First-principles data

When nitrogen-doped γ-InSe, R3m, with N substituting for 3.12% of the Se atoms (5.3×10²⁰ /cm³) (bulk layered compound, periodically repeated neutral dopant, 3-fold In-coordinated site in the top half of its layer along z, undoped r2SCAN+rVV10 lattice parameters, site symmetry 3m, scalar-relativistic) is calculated with TASK on r2SCAN+rVV10 geometries (remark: not checked against measurements), the calculated band gap of the pristine host is 1.502 eV.

We ran r2SCAN on cubic BN (F-43m) doped with Ge on 1.56% of the B sites (1.3×10²¹ cm⁻³) (neutral dopants in a periodic supercell, undoped r2SCAN lattice parameters, without SOC) (remark: not checked against measurements) and found that its calculated band gap of the pristine host is 4.991 eV.

We ran LAK on r2SCAN geometries on Si$_3$Ge in the P-4m2 structure with 4.17% Pb occupancy of the Si sublattice (1.5×10²¹ cm⁻³) (ordered alloy, periodic neutral dopants, site beside 2 Si and 2 Ge, undoped r2SCAN lattice, site symmetry mm2, no SOC) (remark: not checked against measurements) and found that its calculated band gap of the pristine host is 0.929 eV.

We ran LAK on r2SCAN geometries on BAs (F-43m) with Mg on 6.25% of the B sites (2.3×10²¹ cm⁻³) (periodic array of neutral dopants, at the undoped r2SCAN lattice, no spin-orbit coupling) (remark: not checked against measurements) and found that its calculated band gap of the pristine host is 1.714 eV.

We ran LAK on r2SCAN geometries on R3m-phase InGaZnO$_4$ doped on the Ga site at V/(V + Ga) = 11.1 at.% (1.4×10²¹ V atoms/cm³) (non-SOC calculation, crystal with distinct Ga and Zn layers, ordered array of charge-neutral dopants, local symmetry C$_s$, undoped lattice constants from r2SCAN) (remark: not checked against measurements) and found that its calculated band gap of the pristine host is 1.981 eV.

We ran LAK on r2SCAN+rVV10 geometries on W-site-doped 2H-WSe$_2$ (P63/mmc) with an atomic ratio Zr/(W + Zr) of 4.17% (6.7×10²⁰ cm⁻³) (layered bulk crystal, periodic neutral dopants, pristine r2SCAN+rVV10 cell, no SOC) (remark: not checked against measurements) and found that its calculated band gap of the pristine host is 1.201 eV.

We ran LAK on r2SCAN+rVV10 geometries on 2H-WS2 (P63/mmc) with Hf on 4.17% of the W sites (7.7×10²⁰ cm⁻³) (bulk layered crystal, periodic array of neutral dopants, at the undoped r2SCAN+rVV10 lattice, no spin-orbit coupling) (remark: not checked against measurements) and found that its calculated band gap of the pristine host is 1.193 eV.

We ran TASK on r2SCAN geometries on InN (P63mc) with C on 1.39% of the In sites (4.5×10²⁰ cm⁻³) (periodic array of neutral dopants, at the undoped r2SCAN lattice, site symmetry m, no spin-orbit coupling) (remark: not checked against measurements) and found that its calculated band gap of the pristine host is 0.585 eV.

When InAs (F-43m) with Ga on 1.56% of the In sites (2.8×10²⁰ cm⁻³) (periodic array of neutral dopants, at the undoped r2SCAN+rVV10 lattice, no spin-orbit coupling) is calculated with TASK on r2SCAN geometries (remark: not checked against measurements), the calculated band gap of the pristine host is 0.674 eV and the calculated bandgap from the top of the filled bands to the bottom of the empty bands in the doped cell, on the sampled k-mesh is 0.659 eV.

When MgZnO$_2$:Zr (space group Pmc2₁) with Zr substituting 6.25% of Zn, [Zr_Zn] = 1.3×10²¹ cm⁻³ (periodically doped ordered alloy, neutral impurities, r2SCAN cell parameters from before doping, excluding SOC) is calculated with TASK on r2SCAN geometries (remark: not checked against measurements), the calculated band gap of the pristine host is 3.779 eV and the calculated bandgap from the top of the filled bands to the bottom of the empty bands in the doped cell, on the sampled k-mesh is 1.205 eV.

We ran LAK on r2SCAN+rVV10 geometries on Se-site-doped 2H-WSe$_2$ (P63/mmc) with an atomic ratio F/(Se + F) of 2.08% (6.7×10²⁰ cm⁻³) (bulk layered, fixed cell of the undoped crystal (r2SCAN+rVV10), periodic neutral dopants, mirror-only m site, SOC excluded) (remark: not checked against measurements) and found that its calculated band gap of the pristine host is 1.201 eV.

We ran LAK on r2SCAN+rVV10 geometries on Se-site-doped 2H-WSe$_2$ (P63/mmc) with an atomic ratio Sb/(Se + Sb) of 1% (3.2×10²⁰ cm⁻³) (layered bulk crystal, periodic neutral dopants, pristine r2SCAN+rVV10 cell, no SOC) (remark: not checked against measurements) and found that its calculated band gap of the pristine host is 1.201 eV.